Computed values

crystal; space group; theory; K_0 [GPa]
tetragonal Ba5AgZn4; P4/mmm; PET-OMat-S (machine-learned potential); 21
orthorhombic Cr4N; Fdd2; PBEsol; 289
Co21NiPt2; Immm; EAM (force field); 179
orthorhombic V4Pd; Fmmm; MEAM (force field); 170